Within PET-OMat-S (machine-learned potential), CuCoSi4 in R-3m (remark: without LO-TO splitting) is found to have a maximum zone-center phonon frequency (no LO-TO splitting) of 388 1/cm. Within GGA-PBE, the point defect Li_Mg in Ni3Mg3As4 in R3m (substitution level 1/9) is found to have an average DOS within approximately ±0.4 eV of the Fermi level of 0.420 states/eV per atom. The point defect Ru_Co in NiCoSi4 in P4/mmm (substitution level 1/4) was studied in revTPSS (remark: doubtful: it includes the strain energy of another functional's geometry), where its substitution energy E_sub equals 0.98 eV. Within GGA-PBEsol, AlGa4P4As in Cm (remark: doubtful) is found to have an electron band mass of 0.34 m_0.